Relaxed structures from a DFT study of Ta on In's site in InP (F-43m)

They can include metastable forms and reference structures, such as a clean host or a free molecule. Learned potentials proposed many of the starting structures, and made any amorphous part.

A periodic cell (In107P108Ta, net moment 2 μB), relaxed in HSE06:
216
Lattice="0 0 17.7201 0 17.7203 0 -17.7203 0 0" pbc="T T T"
In -11.814 0 0
In -5.906 0 0.001
In -14.777 2.943 -0.001
In -2.943 2.943 0.002
In -8.86 2.953 0
In -11.818 5.902 -0.001
In -5.902 5.902 0.001
In 0 5.906 0
In -14.767 8.86 -0.001
In -8.86 8.86 0
In -2.953 8.86 0
In -11.818 11.818 0
In -5.902 11.818 -0.001
In 0 11.814 0
In -14.777 14.777 0.001
In -8.86 14.767 0
In -2.943 14.777 -0.001
Ta 0.002 17.718 0.002
P -16.298 1.421 1.422
P -1.421 16.298 1.423
P -10.336 1.476 1.476
P -4.431 1.476 1.477
P -13.298 4.422 1.475
P -7.383 4.429 1.476
P -1.476 4.431 1.477
P -16.243 7.384 1.476
P -10.339 7.381 1.475
P -4.429 7.383 1.476
P -13.291 10.337 1.476
P -7.381 10.339 1.475
P -1.476 10.336 1.476
P -16.244 13.29 1.476
P -10.337 13.291 1.476
P -4.422 13.298 1.475
P -13.29 16.244 1.477
P -7.384 16.244 1.476
In -14.777 -0.001 2.944
In -2.943 0.001 2.943
In -0.001 2.943 2.943
In 0.001 14.777 2.944
In -8.86 0 2.953
In -11.815 2.952 2.952
In -5.906 2.953 2.953
In -14.768 5.906 2.952
In -8.86 5.906 2.952
In -2.953 5.906 2.953
In -11.814 8.86 2.952
In -5.906 8.86 2.952
In 0 8.86 2.953
In -14.767 11.815 2.953
In -8.86 11.814 2.952
In -2.952 11.815 2.952
In -11.815 14.767 2.953
In -5.906 14.768 2.952
P -13.297 1.476 4.423
P -7.383 1.477 4.429
P -1.476 1.477 4.431
P -16.245 4.423 4.422
P -10.338 4.429 4.429
P -4.43 4.43 4.43
P -13.291 7.382 4.429
P -7.384 7.384 4.429
P -1.476 7.383 4.429
P -16.243 10.337 4.429
P -10.337 10.337 4.429
P -4.429 10.338 4.429
P -13.29 13.29 4.43
P -7.383 13.291 4.429
P -1.476 13.297 4.422
P -16.244 16.244 4.431
P -10.337 16.243 4.429
P -4.423 16.245 4.422
In -11.818 -0.001 5.903
In -5.902 0.001 5.902
In 0 0 5.906
In -14.768 2.952 5.905
In -8.861 2.953 5.906
In -2.953 2.953 5.906
In -11.814 5.906 5.906
In -5.907 5.907 5.906
In 0 5.902 5.902
In -14.767 8.86 5.906
In -8.86 8.86 5.906
In -2.953 8.86 5.906
In -11.814 11.814 5.906
In -5.906 11.814 5.906
In 0.001 11.817 5.902
In -14.767 14.767 5.906
In -8.86 14.768 5.906
In -2.952 14.768 5.905
P -16.244 1.477 7.383
P -10.339 1.475 7.381
P -4.43 1.477 7.383
P -13.291 4.429 7.382
P -7.384 4.43 7.383
P -1.477 4.43 7.383
P -16.245 7.381 7.381
P -10.337 7.383 7.383
P -4.43 7.384 7.383
P -13.291 10.337 7.384
P -7.383 10.337 7.383
P -1.475 10.339 7.381
P -16.243 13.291 7.383
P -10.337 13.291 7.384
P -4.429 13.291 7.382
P -13.291 16.244 7.383
P -7.381 16.245 7.381
P -1.476 16.244 7.383
In -14.767 0 8.86
In -8.86 0 8.86
In -2.953 0 8.859
In -11.814 2.952 8.86
In -5.906 2.953 8.86
In 0 2.953 8.86
In -14.768 5.906 8.86
In -8.86 5.906 8.86
In -2.953 5.906 8.86
In -11.814 8.86 8.861
In -5.907 8.86 8.86
In 0 8.86 8.86
In -14.768 11.814 8.861
In -8.86 11.814 8.86
In -2.953 11.814 8.859
In -11.814 14.768 8.86
In -5.906 14.768 8.86
In 0 14.767 8.86
P -13.291 1.477 10.337
P -7.381 1.475 10.339
P -1.476 1.476 10.336
P -16.244 4.429 10.337
P -10.337 4.429 10.337
P -4.429 4.429 10.338
P -13.291 7.384 10.337
P -7.383 7.383 10.337
P -1.475 7.381 10.339
P -16.245 10.339 10.339
P -10.337 10.337 10.337
P -4.43 10.336 10.337
P -13.292 13.292 10.338
P -7.383 13.291 10.337
P -1.477 13.291 10.337
P -16.244 16.244 10.336
P -10.339 16.245 10.339
P -4.429 16.244 10.337
In -11.819 0.001 11.818
In -5.902 -0.001 11.818
In 0 0 11.814
In -14.768 2.953 11.814
In -8.86 2.952 11.814
In -2.952 2.952 11.815
In -11.814 5.906 11.814
In -5.906 5.906 11.814
In 0 5.902 11.818
In -14.768 8.86 11.814
In -8.86 8.86 11.814
In -2.953 8.86 11.814
In -11.814 11.814 11.814
In -5.906 11.814 11.814
In -0.001 11.818 11.818
In -14.769 14.769 11.815
In -8.86 14.768 11.814
In -2.953 14.768 11.814
P -16.244 1.476 13.29
P -10.337 1.476 13.291
P -4.422 1.475 13.298
P -13.291 4.43 13.29
P -7.382 4.428 13.291
P -1.475 4.422 13.298
P -16.244 7.383 13.291
P -10.336 7.383 13.291
P -4.428 7.382 13.291
P -13.292 10.338 13.291
P -7.383 10.337 13.291
P -1.477 10.337 13.291
P -16.246 13.299 13.298
P -10.338 13.292 13.291
P -4.43 13.291 13.29
P -13.299 16.246 13.298
P -7.383 16.244 13.291
P -1.477 16.244 13.29
In -14.778 0.001 14.778
In -8.86 0 14.767
In -2.943 -0.001 14.778
In 0.001 2.942 14.778
In -11.815 2.953 14.767
In -5.905 2.952 14.769
In -14.768 5.906 14.767
In -8.86 5.906 14.767
In -2.952 5.905 14.769
In -11.814 8.861 14.767
In -5.906 8.86 14.767
In 0 8.86 14.767
In -14.769 11.815 14.768
In -8.86 11.814 14.767
In -2.953 11.815 14.767
In -11.815 14.769 14.768
In -5.905 14.768 14.767
In -0.001 14.778 14.778
P -13.289 1.476 16.244
P -7.383 1.476 16.244
P -16.244 4.431 16.244
P -10.337 4.429 16.243
P -4.422 4.422 16.245
P -13.291 7.383 16.243
P -7.381 7.381 16.245
P -1.476 7.384 16.244
P -16.244 10.337 16.243
P -10.339 10.339 16.245
P -4.429 10.337 16.243
P -13.298 13.298 16.244
P -7.383 13.291 16.243
P -1.476 13.29 16.244
P -10.336 16.244 16.243
P -4.43 16.244 16.244
P -1.42 1.42 16.3
P -16.299 16.299 16.299

A periodic cell (In107P108Ta, charge +2), relaxed in HSE06:
216
Lattice="0 0 17.7201 0 17.7203 0 -17.7203 0 0" pbc="T T T"
In -11.787 0 0.001
In -5.934 0 0
In -8.861 2.958 0
In -2.971 2.972 0.048
In -5.902 5.902 0.003
In 0 5.934 0
In -14.763 8.86 0
In -8.86 8.86 0
In -2.958 8.861 0
In -11.819 11.819 0.004
In 0.001 11.787 0.001
In -14.749 14.749 0.047
In -8.86 14.763 0
Ta -17.716 17.717 0.004
P -16.33 1.393 1.39
P -1.393 16.331 1.39
P -10.331 1.478 1.479
P -4.446 1.474 1.473
P -13.307 4.413 1.479
P -7.384 4.431 1.475
P -1.473 4.446 1.473
P -16.242 7.389 1.478
P -10.342 7.378 1.475
P -4.431 7.384 1.475
P -13.29 10.337 1.476
P -7.378 10.342 1.475
P -1.478 10.331 1.479
P -16.247 13.275 1.473
P -10.337 13.29 1.476
P -4.413 13.307 1.479
P -13.275 16.247 1.474
P -7.389 16.242 1.478
In -8.86 0 2.958
In -2.973 0.049 2.972
In -11.809 2.951 2.951
In -5.92 2.965 2.965
In -0.049 2.972 2.972
In -14.769 5.912 2.951
In -8.862 5.909 2.955
In -2.965 5.92 2.965
In -11.811 8.859 2.955
In -5.909 8.862 2.955
In 0 8.86 2.958
In -14.755 11.801 2.965
In -8.859 11.812 2.955
In -2.951 11.808 2.951
In -17.673 14.749 2.971
In -11.801 14.755 2.965
In -5.912 14.769 2.951
In -14.749 17.673 2.971
P -13.307 1.479 4.413
P -7.384 1.475 4.43
P -1.473 1.473 4.446
P -16.241 4.413 4.413
P -10.34 4.428 4.428
P -4.431 4.432 4.431
P -13.293 7.381 4.428
P -7.384 7.384 4.429
P -1.475 7.384 4.43
P -16.245 10.337 4.431
P -10.336 10.336 4.429
P -4.428 10.34 4.428
P -13.289 13.289 4.432
P -7.38 13.293 4.428
P -1.479 13.308 4.413
P -16.247 16.247 4.446
P -10.337 16.245 4.431
P -4.413 16.241 4.413
In -5.902 0.003 5.902
In 0.001 0 5.933
In -14.77 2.951 5.912
In -8.862 2.955 5.909
In -2.965 2.965 5.92
In -11.813 5.907 5.907
In -5.911 5.911 5.911
In -0.003 5.902 5.902
In -14.766 8.859 5.909
In -8.86 8.86 5.908
In -2.954 8.862 5.909
In -17.717 11.819 5.902
In -11.809 11.809 5.911
In -5.907 11.813 5.907
In -14.755 14.755 5.92
In -8.859 14.766 5.909
In -2.951 14.77 5.912
In -11.819 17.717 5.902
P -16.242 1.478 7.389
P -10.342 1.474 7.378
P -4.431 1.475 7.383
P -13.293 4.428 7.38
P -7.384 4.429 7.384
P -1.475 4.431 7.383
P -16.245 7.378 7.378
P -10.338 7.383 7.383
P -4.429 7.384 7.384
P -13.291 10.336 7.384
P -7.383 10.338 7.383
P -1.474 10.342 7.378
P -16.245 13.29 7.384
P -10.336 13.291 7.384
P -4.428 13.293 7.38
P -13.29 16.245 7.384
P -7.378 16.246 7.378
P -1.478 16.242 7.389
In -14.763 0 8.86
In -8.86 0 8.86
In -2.958 0 8.86
In -11.812 2.955 8.858
In -5.909 2.955 8.861
In 0 2.958 8.86
In -14.766 5.909 8.858
In -8.86 5.909 8.86
In -2.955 5.909 8.861
In -11.812 8.86 8.86
In -5.908 8.86 8.86
In 0 8.86 8.86
In -14.766 11.812 8.862
In -8.86 11.812 8.86
In -2.954 11.812 8.858
In -11.812 14.766 8.862
In -5.909 14.766 8.858
In 0 14.763 8.86
P -13.29 1.475 10.337
P -7.378 1.474 10.342
P -1.479 1.479 10.331
P -16.245 4.431 10.336
P -10.337 4.429 10.336
P -4.428 4.428 10.339
P -13.291 7.384 10.336
P -7.383 7.383 10.337
P -1.474 7.378 10.342
P -16.246 10.342 10.342
P -10.338 10.338 10.337
P -4.429 10.337 10.336
P -13.293 13.293 10.34
P -7.384 13.291 10.336
P -1.475 13.29 10.337
P -16.242 16.242 10.331
P -10.342 16.246 10.342
P -4.431 16.246 10.336
In -11.819 0.003 11.818
In 0 0 11.786
In -14.756 2.965 11.8
In -8.859 2.955 11.811
In -2.951 2.951 11.808
In -17.717 5.902 11.819
In -11.81 5.911 11.809
In -5.908 5.908 11.813
In -14.766 8.862 11.811
In -8.86 8.86 11.812
In -2.955 8.859 11.811
In -11.813 11.813 11.813
In -5.911 11.81 11.809
In -0.003 11.819 11.818
In -14.769 14.769 11.808
In -8.862 14.766 11.811
In -2.965 14.756 11.8
In -5.902 17.717 11.818
P -16.247 1.473 13.274
P -10.337 1.475 13.289
P -4.412 1.479 13.308
P -13.289 4.432 13.289
P -7.381 4.428 13.292
P -1.479 4.412 13.308
P -16.245 7.384 13.29
P -10.337 7.384 13.291
P -4.428 7.381 13.292
P -13.293 10.34 13.292
P -7.384 10.337 13.291
P -1.475 10.337 13.289
P -16.241 13.307 13.307
P -10.34 13.293 13.292
P -4.431 13.289 13.289
P -13.307 16.241 13.307
P -7.384 16.246 13.29
P -1.473 16.248 13.274
In -14.749 0.049 14.748
In -17.672 2.971 14.749
In -0.049 14.749 14.748
In -2.971 17.672 14.749
In -8.861 0 14.763
In -11.801 2.965 14.755
In -5.912 2.951 14.769
In -14.756 5.92 14.755
In -8.859 5.909 14.766
In -2.951 5.912 14.769
In -11.812 8.862 14.766
In -5.909 8.859 14.766
In 0 8.861 14.763
In -14.77 11.809 14.769
In -8.862 11.812 14.766
In -2.965 11.801 14.755
In -11.809 14.77 14.769
In -5.921 14.756 14.755
P -13.274 1.473 16.247
P -7.389 1.479 16.241
P -16.247 4.446 16.247
P -10.337 4.431 16.245
P -4.412 4.413 16.241
P -13.29 7.384 16.245
P -7.378 7.378 16.246
P -1.479 7.389 16.241
P -16.242 10.331 16.242
P -10.342 10.342 16.246
P -4.431 10.337 16.245
P -13.307 13.307 16.241
P -7.384 13.29 16.245
P -1.473 13.274 16.247
P -10.331 16.242 16.242
P -4.446 16.248 16.247
P -1.384 1.384 16.336
P -16.33 16.33 16.327
In -14.749 2.972 17.671
In -11.819 5.902 17.717
In -5.902 11.819 17.717
In -2.973 14.748 17.671

A periodic cell (In107P108Ta, charge +1, net moment 1 μB), relaxed in HSE06:
216
Lattice="0 0 17.7201 0 17.7203 0 -17.7203 0 0" pbc="T T T"
In -11.801 0 0
In -5.92 0 0
In -8.861 2.956 0
In -2.956 2.96 0.023
In -5.903 5.904 0.003
In 0 5.92 0
In -14.765 8.86 0
In -8.86 8.86 0
In -2.956 8.861 0
In -11.817 11.816 0.003
In 0 11.801 0
In -14.763 14.759 0.022
In -8.86 14.765 0
Ta -17.718 17.717 0.003
P -16.322 1.43 1.398
P -1.399 16.293 1.4
P -10.335 1.478 1.477
P -4.437 1.475 1.473
P -13.302 4.423 1.476
P -7.383 4.429 1.476
P -1.478 4.443 1.477
P -16.243 7.387 1.477
P -10.339 7.38 1.475
P -4.431 7.385 1.477
P -13.289 10.335 1.477
P -7.381 10.341 1.475
P -1.477 10.333 1.477
P -16.243 13.279 1.477
P -10.338 13.291 1.476
P -4.418 13.298 1.476
P -13.284 16.245 1.473
P -7.386 16.243 1.477
In -2.949 0.03 2.949
In -11.814 2.953 2.948
In -5.906 14.767 2.948
In -14.772 17.693 2.948
In -8.86 0 2.954
In -5.912 2.958 2.959
In -0.023 2.961 2.957
In -14.768 5.912 2.952
In -8.861 5.906 2.954
In -2.961 5.915 2.96
In -11.811 8.859 2.954
In -5.909 8.862 2.954
In 0 8.86 2.956
In -14.76 11.806 2.96
In -8.859 11.815 2.954
In -2.952 11.809 2.952
In -17.698 14.759 2.957
In -11.809 14.763 2.959
P -13.312 1.478 4.408
P -7.383 1.475 4.429
P -1.473 1.475 4.436
P -16.245 4.423 4.418
P -10.34 4.426 4.428
P -4.431 4.43 4.431
P -13.29 7.382 4.43
P -7.385 7.383 4.43
P -1.477 7.385 4.431
P -16.243 10.335 4.431
P -10.336 10.338 4.43
P -4.43 10.339 4.43
P -13.289 13.29 4.431
P -7.381 13.294 4.428
P -1.476 13.297 4.419
P -16.247 16.245 4.436
P -10.338 16.246 4.429
P -4.409 16.243 4.408
In -11.824 -0.001 5.896
In -5.897 0 5.897
In 0 0 5.919
In -14.772 2.953 5.906
In -8.861 2.952 5.907
In -2.959 2.957 5.911
In -11.813 5.906 5.907
In -5.909 5.908 5.909
In -0.003 5.905 5.903
In -14.766 8.859 5.909
In -8.86 8.86 5.908
In -2.955 8.862 5.909
In -17.717 11.816 5.903
In -11.811 11.812 5.909
In -5.907 11.815 5.907
In -14.761 14.763 5.912
In -8.859 14.768 5.907
In -2.948 14.767 5.906
P -16.243 1.478 7.386
P -10.343 1.473 7.377
P -4.43 1.475 7.382
P -13.292 4.426 7.38
P -7.384 4.428 7.384
P -1.476 4.429 7.382
P -16.245 7.38 7.381
P -10.337 7.383 7.383
P -4.43 7.383 7.384
P -13.29 10.338 7.384
P -7.383 10.338 7.383
P -1.475 10.341 7.381
P -16.244 13.291 7.382
P -10.336 13.293 7.384
P -4.428 13.294 7.38
P -13.291 16.246 7.382
P -7.377 16.247 7.377
P -1.477 16.243 7.386
In -14.766 0 8.86
In -8.86 0 8.86
In -2.955 0 8.86
In -11.813 2.952 8.859
In -5.908 2.952 8.861
In 0 2.956 8.86
In -14.767 5.906 8.859
In -8.86 5.907 8.86
In -2.954 5.906 8.861
In -11.813 8.86 8.86
In -5.908 8.86 8.86
In 0 8.86 8.86
In -14.766 11.815 8.861
In -8.86 11.814 8.86
In -2.954 11.815 8.859
In -11.813 14.768 8.861
In -5.908 14.769 8.859
In 0 14.765 8.86
P -13.291 1.475 10.338
P -7.378 1.473 10.343
P -1.477 1.478 10.334
P -16.245 4.429 10.338
P -10.336 4.428 10.336
P -4.428 4.426 10.339
P -13.29 7.383 10.336
P -7.383 7.383 10.337
P -1.475 7.379 10.339
P -16.245 10.341 10.339
P -10.337 10.338 10.337
P -4.43 10.338 10.336
P -13.292 13.294 10.339
P -7.384 13.293 10.336
P -1.476 13.292 10.338
P -16.243 16.243 10.334
P -10.343 16.247 10.343
P -4.429 16.246 10.337
In -11.824 0 11.823
In -5.897 0 11.823
In 0 0 11.8
In -14.761 2.958 11.808
In -8.859 2.952 11.812
In -2.948 2.954 11.814
In -17.718 5.904 11.817
In -11.811 5.908 11.811
In -5.907 5.906 11.813
In -14.766 8.862 11.811
In -8.86 8.86 11.812
In -2.955 8.859 11.811
In -11.813 11.815 11.813
In -5.909 11.813 11.811
In -0.003 11.816 11.817
In -14.772 14.767 11.814
In -8.861 14.769 11.813
In -2.959 14.764 11.808
P -16.248 1.475 13.283
P -10.338 1.475 13.29
P -4.408 1.478 13.312
P -13.29 4.43 13.289
P -7.381 4.426 13.292
P -1.476 4.422 13.302
P -16.244 7.385 13.289
P -10.336 7.383 13.29
P -4.43 7.382 13.29
P -13.291 10.339 13.29
P -7.385 10.338 13.29
P -1.477 10.336 13.289
P -16.245 13.298 13.302
P -10.34 13.294 13.292
P -4.431 13.291 13.289
P -13.312 16.243 13.311
P -7.383 16.246 13.291
P -1.473 16.246 13.284
In -14.771 0.029 14.771
In -8.86 0 14.766
In -17.698 2.96 14.764
In -11.809 2.957 14.761
In -5.906 2.954 14.772
In -14.76 5.915 14.759
In -8.86 5.906 14.766
In -2.952 5.912 14.768
In -11.811 8.862 14.766
In -5.91 8.859 14.766
In 0 8.86 14.764
In -14.769 11.809 14.768
In -8.861 11.815 14.766
In -2.961 11.806 14.76
In -11.814 14.767 14.772
In -5.912 14.764 14.761
In -0.023 14.76 14.763
In -2.948 17.692 14.772
P -13.284 1.475 16.247
P -7.386 1.478 16.243
P -16.243 4.443 16.242
P -10.339 4.429 16.244
P -4.418 4.422 16.244
P -13.289 7.385 16.243
P -7.381 7.379 16.245
P -1.478 7.387 16.243
P -16.243 10.333 16.243
P -10.339 10.341 16.245
P -4.431 10.336 16.243
P -13.302 13.297 16.244
P -7.382 13.292 16.244
P -1.477 13.279 16.243
P -10.335 16.243 16.243
P -4.436 16.246 16.247
P -1.395 1.424 16.326
P -16.32 16.294 16.321
In -14.764 2.961 17.697
In -11.818 5.905 17.717
In -5.903 11.816 17.717
In -2.957 14.76 17.697
